Calculated properties

amorphous oxide of In and Ga in the atomic ratio 1:5, O atom (bonded to 1 In and 2 Ga; 3.62 Å from the defect) at an O vacancy holding two H (charge 0; as two H on metals; the missing O was bonded to 3 Ga; nearest metals Ga at 2.0 Å, Ga at 2.1 Å, Ga at 2.5 Å, Ga at 3.4 Å and In at 3.5 Å)
functional: LAK on r²SCAN geometries
remark: such values missed their lab check; a learned potential made the glass
¹⁷O NMR quadrupolar coupling parameter C_Q: 5.18 MHz

amorphous oxide of In and Ga in the atomic ratio 1:2, O atom (of a hydroxyl; neighbours Ga at 2.00 Å (which has 5 O), In at 2.19 Å (5 O), In at 2.40 Å (6 O); H at 0.986 Å; 0.99 Å from the defect) at interstitial H (charge +1; as a hydroxyl; nearest metals Ga at 2.5 Å, In at 2.6 Å, Ga at 2.6 Å, In at 2.7 Å and In at 2.9 Å)
functional: LAK on r²SCAN geometries
remark: such values missed their lab check; a learned potential made the glass
¹⁷O NMR quadrupolar coupling parameter C_Q: -4.85 MHz
EFG tensor asymmetry: 0.78

amorphous In-Ga-Zn-O (In:Ga:Zn = 1:1:4), O atom (bonded to 1 Ga and 3 Zn at 1.87 to 2.10 Å), defect-free quenched configuration #5
functional: HSE06 on r²SCAN geometries
remark: such values missed their lab check; a learned potential made the glass; the sign means little, as η is near 1
¹⁷O NMR quadrupolar coupling parameter C_Q: -1.94 MHz

amorphous In-Ga-Zn-O (In:Ga:Zn = 10:1:1), O atom (bonded to 4 In; 3.91 Å from the defect) at an O vacancy (charge +2; the missing O was bonded to 2 In and 1 Zn; nearest metals Zn at 1.7 Å, In at 2.5 Å, In at 2.6 Å, In at 3.4 Å and In at 3.5 Å)
functional: LAK on r²SCAN geometries
remark: such values missed their lab check; a learned potential made the glass; the sign means little, as η is near 1
¹⁷O NMR quadrupolar coupling parameter C_Q: 2.02 MHz

amorphous In-Ga-Zn oxide (In:Ga:Zn = 2:1:1), O atom (neighbours Zn at 1.96 Å (which has 4 O), In at 2.09 Å (5 O), In at 2.11 Å (7 O); 2.72 Å from the defect) at interstitial H (charge -1; as H on metal; nearest metals In at 1.8 Å, In at 1.9 Å, Zn at 2.7 Å, Zn at 3.0 Å and In at 3.2 Å)
functional: HSE06 on r²SCAN geometries
remark: such values missed their lab check; a learned potential made the glass; usually not the lowest form at this charge
¹⁷O NMR quadrupolar coupling parameter C_Q: 3.10 MHz
EFG tensor asymmetry: 0.43

amorphous oxide of In and Zn in the atomic ratio 1:5, O atom (neighbours Zn at 1.92 Å (which has 3 O), Zn at 1.94 Å (4 O), In at 2.13 Å (6 O); 3.17 Å from the defect) at interstitial H (charge -1; as H on metal; nearest metals Zn at 1.7 Å, Zn at 1.7 Å, Zn at 1.7 Å, Zn at 3.3 Å and Zn at 3.4 Å)
functional: r²SCAN
remark: such values missed their lab check; a learned potential made the glass; usually not the lowest form at this charge
¹⁷O NMR quadrupolar coupling parameter C_Q: -1.90 MHz
EFG tensor asymmetry: 0.77

amorphous In-Ga-Zn-O (In:Ga:Zn = 3:1:2), O atom (bonded to 3 In and 1 Ga; 3.62 Å from the defect) at interstitial H (charge +1; as a hydroxyl; nearest metals Ga at 2.3 Å, In at 2.7 Å, In at 2.7 Å, In at 2.9 Å and In at 2.9 Å)
functional: LAK on r²SCAN geometries
remark: such values missed their lab check; a learned potential made the glass; includes a lasting rearrangement of the glass
¹⁷O NMR quadrupolar coupling parameter C_Q: 1.55 MHz

amorphous oxide of In and Zn in the atomic ratio 1:2, O atom (bonded to 2 In and 2 Zn at 1.92 to 2.24 Å), defect-free quenched configuration #4
functional: r²SCAN
remark: such values missed their lab check; a learned potential made the glass
¹⁷O NMR quadrupolar coupling parameter C_Q: -1.97 MHz
EFG tensor asymmetry: 0.68

amorphous In-Ga-Zn oxide (In:Ga:Zn = 4:1:1), O atom (bonded to 2 In and 1 Ga at 1.84 to 2.13 Å), defect-free, quenched sample 7
functional: HSE06 on r²SCAN geometries
remark: such values missed their lab check; a learned potential made the glass
¹⁷O NMR quadrupolar coupling parameter C_Q: 5.68 MHz

amorphous In-Ga-Zn oxide (In:Ga:Zn = 2:1:2), O atom (bonded to 1 Ga and 2 Zn; 3.16 Å from the defect) at an O vacancy holding one H (charge +1; as H on metal; the missing O was bonded to 2 In and 1 Zn; nearest metals In at 2.0 Å, Zn at 2.1 Å, In at 2.1 Å, Zn at 2.9 Å and Ga at 3.6 Å)
functional: HSE06 on r²SCAN geometries
remark: such values missed their lab check; a learned potential made the glass
¹⁷O NMR quadrupolar coupling parameter C_Q: 4.42 MHz

amorphous In-Ga-Zn-O (In:Ga:Zn = 3:2:1), O atom (bonded to 2 In and 1 Zn; 3.59 Å from the defect) at an O vacancy (charge 0; the missing O was bonded to 1 In, 2 Ga and 1 Zn; nearest metals In at 1.6 Å, Ga at 1.6 Å, Ga at 2.7 Å, Zn at 3.1 Å and Ga at 3.2 Å)
functional: r²SCAN
remark: such values missed their lab check; a learned potential made the glass; the structure isn't a minimum in HSE06
¹⁷O NMR quadrupolar coupling parameter C_Q: 4.96 MHz
EFG tensor asymmetry: 0.39

amorphous In-Ga-Zn-O (In:Ga:Zn = 1:1:2), O atom (bonded to 2 Ga and 1 Zn; 3.32 Å from the defect) at an O vacancy (charge 0; the missing O was bonded to 2 Ga and 1 Zn; nearest metals Ga at 1.5 Å, Ga at 1.7 Å, Zn at 2.0 Å, Zn at 3.5 Å and Ga at 3.6 Å)
functional: LAK on r²SCAN geometries
remark: such values missed their lab check; a learned potential made the glass
¹⁷O NMR quadrupolar coupling parameter C_Q: 4.97 MHz

amorphous In-Ga-Zn oxide (In:Ga:Zn = 5:1:6), O atom (bonded to 3 In and 1 Zn; 2.68 Å from the defect) at interstitial H (charge -1; as H on metal; nearest metals In at 1.9 Å, In at 2.1 Å, Zn at 2.7 Å, Zn at 2.9 Å and In at 3.1 Å)
functional: HSE06 on r²SCAN geometries
remark: such values missed their lab check; a learned potential made the glass; usually not the lowest form at this charge
¹⁷O NMR quadrupolar coupling parameter C_Q: -1.31 MHz

amorphous In-Ga-Zn-O (In:Ga:Zn = 4:2:3), O atom (bonded to 4 In; 3.99 Å from the defect) at an O vacancy with one H 2.2 Å away (charge -1; as H on metal; the missing O was bonded to 1 In, 1 Ga and 2 Zn; the metals nearest to the vacant site are Zn at 1.4 Å, Ga at 1.5 Å, Zn at 2.0 Å, In at 2.4 Å and Zn at 3.4 Å)
functional: LAK on r²SCAN geometries
remark: such values missed their lab check; a learned potential made the glass; it may ionize in a larger cell; metals trap two of the electrons, and in HSE06 such forms are almost never as stable as charge +1
¹⁷O NMR quadrupolar coupling parameter C_Q: 2.02 MHz

amorphous oxide of Ga and Zn in the atomic ratio 2:1, O atom (bonded to 3 Ga at 1.82 to 1.92 Å), defect-free quenched configuration #3
functional: r²SCAN
remark: such values missed their lab check; a learned potential made the glass
¹⁷O NMR quadrupolar coupling parameter C_Q: 5.63 MHz
EFG tensor asymmetry: 0.33

amorphous In-Ga-Zn oxide (In:Ga:Zn = 1:4:1), O atom (bonded to 3 Ga; 2.71 Å from the defect) at interstitial H (charge +1; as a hydroxyl; nearest metals Ga at 2.3 Å, In at 2.5 Å, In at 2.5 Å, Ga at 2.6 Å and Ga at 2.8 Å)
functional: r²SCAN
remark: such values missed their lab check; a learned potential made the glass
¹⁷O NMR quadrupolar coupling parameter C_Q: 6.19 MHz
EFG tensor asymmetry: 0.25

amorphous In-Ga oxide (In:Ga = 2:1), O atom (bonded to 3 In and 1 Ga at 2.05 to 2.25 Å), defect-free, quenched sample 8
functional: HSE06 on r²SCAN geometries
remark: such values missed their lab check; a learned potential made the glass
¹⁷O NMR quadrupolar coupling parameter C_Q: -3.33 MHz

amorphous In-Ga-Zn-O (In:Ga:Zn = 1:2:1), O atom (bonded to 3 In; to 3 In and 1 Zn without the defect; 3.47 Å from the defect) at an O vacancy holding two H (charge +2; as one H on metal and a hydroxyl; the missing O was bonded to 2 Ga and 1 Zn; nearest metals Ga at 1.7 Å, Zn at 2.1 Å, Ga at 2.9 Å, Ga at 3.1 Å and Zn at 3.3 Å)
functional: LAK on r²SCAN geometries
remark: such values missed their lab check; a learned potential made the glass; includes a lasting rearrangement of the glass
¹⁷O NMR quadrupolar coupling parameter C_Q: 3.49 MHz

amorphous oxide of In and Ga in the atomic ratio 1:1, O atom (bonded to 1 In and 2 Ga; 3.27 Å from the defect) at an O vacancy (charge +2; the missing O was bonded to 2 In and 1 Ga; nearest metals In at 2.1 Å, In at 2.7 Å, Ga at 3.0 Å, Ga at 3.0 Å and Ga at 3.2 Å)
functional: LAK on r²SCAN geometries
remark: such values missed their lab check; a learned potential made the glass; includes a lasting rearrangement of the glass
¹⁷O NMR quadrupolar coupling parameter C_Q: 5.86 MHz

amorphous Ga-Zn oxide (Ga:Zn = 1:2), O atom (bonded to 1 Ga and 3 Zn at 1.82 to 2.11 Å), defect-free, quenched sample 3
functional: r²SCAN
remark: such values missed their lab check; a learned potential made the glass
¹⁷O NMR quadrupolar coupling parameter C_Q: -2.13 MHz
EFG tensor asymmetry: 0.47

amorphous In-Ga-Zn oxide (In:Ga:Zn = 1:3:2), O atom (bonded to 2 In and 2 Ga; 3.28 Å from the defect) at an O vacancy (charge 0; the missing O was bonded to 1 In and 2 Zn; nearest metals Zn at 1.8 Å, In at 1.8 Å, Zn at 1.8 Å, In at 3.4 Å and In at 3.4 Å)
functional: r²SCAN
remark: such values missed their lab check; a learned potential made the glass
¹⁷O NMR quadrupolar coupling parameter C_Q: -3.22 MHz
EFG tensor asymmetry: 0.54

amorphous oxide of Ga and Zn in the atomic ratio 1:1, O atom (bonded to 3 Ga; 2.76 Å from the defect) at an O vacancy (charge 0; the missing O was bonded to 1 Ga and 2 Zn; nearest metals Ga at 1.4 Å, Zn at 1.5 Å, Zn at 1.8 Å, Ga at 3.3 Å and Ga at 3.4 Å)
functional: LAK on r²SCAN geometries
remark: such values missed their lab check; a learned potential made the glass
¹⁷O NMR quadrupolar coupling parameter C_Q: 4.63 MHz

amorphous oxide of In and Ga in the atomic ratio 3:1, O atom (bonded to 1 In and 2 Ga; 3.63 Å from the defect) at interstitial H (charge -1; as a hydroxyl; nearest metals Ga at 2.3 Å, Ga at 2.4 Å, In at 2.8 Å, In at 3.0 Å and In at 3.1 Å)
functional: r²SCAN
remark: such values missed their lab check; a learned potential made the glass; it may ionize in a larger cell; metals trap two of the electrons, and in HSE06 such forms are almost never as stable as charge +1
¹⁷O NMR quadrupolar coupling parameter C_Q: 5.25 MHz
EFG tensor asymmetry: 0.60

amorphous oxide of In and Zn in the atomic ratio 5:1, O atom (bonded to 4 In; 3.52 Å from the defect) at an O vacancy holding one H (charge -1; as H on metal; the missing O was bonded to 3 In; nearest metals In at 1.7 Å, In at 1.9 Å, In at 2.3 Å, Zn at 3.0 Å and In at 3.8 Å)
functional: LAK on r²SCAN geometries
remark: such values missed their lab check; a learned potential made the glass; it may ionize in a larger cell; metals trap two of the electrons, and in HSE06 such forms are almost never as stable as charge +1
¹⁷O NMR quadrupolar coupling parameter C_Q: -1.94 MHz

amorphous Ga-Zn oxide (Ga:Zn = 5:1), O atom (bonded to 3 Ga; 3.60 Å from the defect) at an O vacancy with one H 4.0 Å away (charge +1; as H on metal; the missing O was bonded to 3 Ga; the metals nearest to the vacant site are Ga at 1.7 Å, Ga at 2.1 Å, Ga at 2.4 Å, Ga at 3.0 Å and Ga at 3.4 Å)
functional: r²SCAN
remark: such values missed their lab check; a learned potential made the glass; includes a lasting rearrangement of the glass
¹⁷O NMR quadrupolar coupling parameter C_Q: 5.47 MHz
EFG tensor asymmetry: 0.28

amorphous In-Ga-Zn-O (In:Ga:Zn = 2:3:1), O atom (bonded to 1 In, 1 Ga and 1 Zn; 2.59 Å from the defect) at interstitial H (charge -1; as H on metal; nearest metals Ga at 1.6 Å, In at 2.0 Å, Zn at 3.0 Å, Ga at 3.1 Å and In at 3.5 Å)
functional: HSE06 on r²SCAN geometries
remark: such values missed their lab check; a learned potential made the glass; usually not the lowest form at this charge; includes a lasting rearrangement of the glass
¹⁷O NMR quadrupolar coupling parameter C_Q: 4.57 MHz

low-density amorphous InGaZnO4 (4.75 g/cm³), O atom (bonded to 1 In and 3 Zn; 2.50 Å from the defect) at an O vacancy holding one H (charge -1; as H on metal; the missing O was bonded to 3 In; nearest metals In at 1.7 Å, In at 1.7 Å, In at 2.2 Å, Zn at 3.1 Å and Zn at 3.3 Å)
functional: HSE06 on r²SCAN geometries
remark: such values missed their lab check; a learned potential made the glass; it may ionize in a larger cell; metals trap two of the electrons, and in HSE06 such forms are almost never as stable as charge +1
¹⁷O NMR quadrupolar coupling parameter C_Q: 2.63 MHz

amorphous oxide of Ga and Zn in the atomic ratio 1:5, O atom (bonded to 4 Zn; 3.87 Å from the defect) at interstitial H (charge +1; as a hydroxyl; nearest metals Zn at 2.4 Å, Ga at 2.5 Å, Zn at 2.6 Å, Ga at 2.6 Å and Zn at 2.8 Å)
functional: HSE06 on r²SCAN geometries
remark: such values missed their lab check; a learned potential made the glass
¹⁷O NMR quadrupolar coupling parameter C_Q: 4.37 MHz

amorphous oxide of In and Zn in the atomic ratio 2:1, O atom (bonded to 3 In and 1 Zn; 2.60 Å from the defect) at an O vacancy (charge +2; the missing O was bonded to 4 In and 1 Zn; nearest metals Zn at 2.3 Å, In at 2.4 Å, In at 2.4 Å, In at 2.5 Å and In at 2.8 Å)
functional: LAK on r²SCAN geometries
remark: such values missed their lab check; a learned potential made the glass; includes a lasting rearrangement of the glass
¹⁷O NMR quadrupolar coupling parameter C_Q: -1.13 MHz

amorphous In-Ga-Zn-O (In:Ga:Zn = 5:1:3), O atom (bonded to 4 Zn; 3.93 Å from the defect) at an O vacancy with one H 3.0 Å away (charge -1; as H on metal; the missing O was bonded to 1 Ga and 2 Zn; the metals nearest to the vacant site are Ga at 1.6 Å, Zn at 1.7 Å, Zn at 2.0 Å, Zn at 3.0 Å and Zn at 3.2 Å)
functional: r²SCAN
remark: such values missed their lab check; a learned potential made the glass; it may ionize in a larger cell; metals trap two of the electrons, and in HSE06 such forms are almost never as stable as charge +1
¹⁷O NMR quadrupolar coupling parameter C_Q: 3.16 MHz
EFG tensor asymmetry: 0.82

amorphous In-Ga-Zn-O (In:Ga:Zn = 3:1:1), O atom (bonded to 3 In at 1.99 to 2.13 Å), defect-free quenched configuration #6
functional: r²SCAN
remark: such values missed their lab check; a learned potential made the glass; the sign means little, as η is near 1
¹⁷O NMR quadrupolar coupling parameter C_Q: 4.62 MHz
EFG tensor asymmetry: 0.97

Ga2O3 in the amorphous state, O atom (bonded to 3 Ga at 1.79 to 1.99 Å) (the higher in coupling of 2 such), defect-free quenched configuration #6
functional: HSE06 on r²SCAN geometries
remark: such values missed their lab check; a learned potential made the glass
¹⁷O NMR quadrupolar coupling parameter C_Q: 5.83 MHz